α-cristobalite SiO2(101) with 4.9 single Si-OH groups per nm², etch step (*NH)(*O)2SiF + HF(g) + HF(g) → (*O)2SiF2···*NH2 + HF(g) (HF adding across the Si-N back bond, with a second HF as the proton's relay; NH in place of one of the site's O neighbours), in-plane supercell area: 1.63 nm2; r2SCAN+rVV10; bond length of the newly formed Si–F bond in the product state: 1.61 angstrom; bond length of the newly formed N–H bond in the product state: 1.02 angstrom